Formula & Symmetry & System & Theory & Result \\
\hline
(110)-oriented cubic La$_{2}$AuGe surface & Fm$\bar{3}$m & t$_{film}$ = 5.3 Å & HSE06 & calculated E$_{gap}$ 0.00 eV \\
2H-niobium diselenide & - & tantalum-for-niobium substitution, 1/8 substitution & rMS-RPBEl & density of states within about 0.4 eV of the Fermi energy 0.702 states/eV per atom \\